Simulation summary

Within r²SCAN, tetragonal NbAu<sub>4</sub>Zn in P4/mmm, No. 123 is found to have a N(E<sub>F</sub>) including spin-orbit coupling of 0.46 per eV per atom.
Mn2TaS6 in C2/m was studied in r²SCAN+rVV10, where its N(E<sub>F</sub>) including spin-orbit coupling equals 0.19 per eV per atom and its cohesion energy calculated with SO coupling equals 4.59 eV atom⁻¹.
orthorhombic NbVW in Imma, No. 74 was studied in r²SCAN, where its N(E<sub>F</sub>) including spin-orbit coupling equals 0.46 per eV per atom and its cohesion energy calculated with SO coupling equals 6.26 eV atom⁻¹.
tetragonal Hf<sub>2</sub>MoNi in P4/mmm, No. 123 was studied in r²SCAN, where its N(E<sub>F</sub>) including spin-orbit coupling equals 0.80 per eV per atom.
Within r²SCAN, orthorhombic Hf<sub>6</sub>MnRh<sub>5</sub> in Immm, No. 71 is found to have a N(E<sub>F</sub>) including spin-orbit coupling of 0.81 per eV per atom and a cohesion energy calculated with SO coupling of 6.23 eV atom⁻¹.
Within r²SCAN, Hf2Cr4Al3C3 in C2/c is found to have a N(E<sub>F</sub>) including spin-orbit coupling of 0.43 per eV per atom and a cohesion energy calculated with SO coupling of 5.41 eV atom⁻¹.
Sr2CaSn6 in C2/m was studied in r²SCAN, where its N(E<sub>F</sub>) including spin-orbit coupling equals 0.42 per eV per atom.
Ta3Rh in P4/mmm was studied in r²SCAN, where its N(E<sub>F</sub>) including spin-orbit coupling equals 0.75 per eV per atom and its cohesion energy calculated with SO coupling equals 7.24 eV atom⁻¹.
SrPtGaGe2 in I-4m2 was studied in r²SCAN, where its N(E<sub>F</sub>) including spin-orbit coupling equals 0.25 per eV per atom.
Within r²SCAN, hexagonal Hf<sub>5</sub>Sn<sub>4</sub> in P6<sub>3</sub>/mcm, No. 193 is found to have a N(E<sub>F</sub>) including spin-orbit coupling of 0.42 per eV per atom.
Within r²SCAN, orthorhombic Ti<sub>3</sub>Rh<sub>4</sub>Sn in Pmma, No. 51 is found to have a N(E<sub>F</sub>) including spin-orbit coupling of 0.67 per eV per atom.
Within r²SCAN+rVV10, In3GaBi2 in Pmc21 is found to have a N(E<sub>F</sub>) including spin-orbit coupling of 0.35 per eV per atom.